First-principles data

formula & space group & theory & largest atomic magnetic moment [μ_B] & saturation magnetisation μ_0M_s [T] & FM stabilisation energy against the most favourable competing order [meV per magnetic atom] \\
\hline
LiMo$_{2}$O$_{4}$ & P2$_{1}$ & r2SCAN+U & 1.67 & 0.72 & 1 \\